First-principles data

We ran r2SCAN+rVV10 on Ba4PdTeI2 (P2/m) and found that its Ba–Pd nearest-neighbor distance is 3.19 Å, its Ba–Te nearest-neighbor distance is 3.41 Å and its Ba–I nearest-neighbor distance is 3.55 Å. When AgCu2PS4 (Pmn2_1) is calculated with r²SCAN, the elastic tensor component C44 is 23.6 GPa, the elastic tensor component C55 is 28.5 GPa and the elastic tensor component C66 is 23.2 GPa. When Ni2RhAu (P4/mmm) is calculated with r²SCAN, the colour parameter L* is 87, the CIELAB a* is 1, the yellowness (b*) is 5 and the metric chroma C*_ab is 5. When Ce4B4I5 (C2/m) is calculated with r2SCAN+rVV10, the E_hull is 0.0 meV atom⁻¹, the energy of cohesion is 5.04 eV/atom, the mass density is 5.18 g/cm³ and the formation enthalpy with spin-orbit coupling is -1.193 eV/atom. We ran r²SCAN on Ni3Sb5Te (P2/m) and found that its N_3d(E_F) of Ni in states/(eV·Ni atom) is 0.45, its N_5s(E_F) of Sb in states/(eV·Sb atom) is 0.063, its N_5p(E_F) of Sb in states/(eV·Sb atom) is 0.30, its N_5s(E_F) of Te in states/(eV·Te atom) is 0.041 and its N_5p(E_F) of Te in states/(eV·Te atom) is 0.29. We ran r²SCAN on Y3CoIn3Si2 (P-62m) and found that its product of resistivity and electron mean free path along the least favourable axis is 39.6 ×10⁻¹⁶ Ω m². We ran r²SCAN on Sr8Pt2In (C2/m) and found that its volume-specific absorption cross-section σ_abs/V of a small sphere in H₂O (400–700 nm) is 38 μm²/μm³ and its volume-specific absorption cross-section σ_abs/V of a small sphere in H₂O (700–1350 nm) is 7.8 μm²/μm³. We ran r2SCAN+rVV10 on Hf3NbS8 (R-3m) and found that its average volume per atom is 22 A^3/atom. When Ba5Al5Sn (P-6m2) is calculated with r²SCAN, the modulus of rigidity (G) is 20.0 GPa, the Young's modulus of elasticity is 49.5 GPa, the lateral contraction ratio ν is 0.24, the mass density is 4.36 g/cm³, the incompressibility K is 31.6 GPa and the universal anisotropic index is 0.07. When K2NaIrO4 (I-4) is calculated with r2SCAN shifted to the HSE06 gap, the calculated absorption onset relative to the band gap is 0.00 eV, the threshold energy for direct absorption of 10 per micrometer is 3.52 eV, the linear absorption coefficient (direct transitions, 589 nm) is 1.7 per μm and the ideal solar cell efficiency for a 0.5 μm thick absorber with direct absorption only is 22.2 %. We ran r²SCAN on KLiReF6 (P-31c) and found that its magnetic moment per atom is 0.3 μB/atom. When TiV5Mo4 (P4/mmm) is calculated with r²SCAN, the N_3d(E_F) of Ti in states/(eV·Ti atom) is 1.13, the N_3d(E_F) of V in states/(eV·V atom) is 0.86 and the N_4d(E_F) of Mo in states/(eV·Mo atom) is 0.49.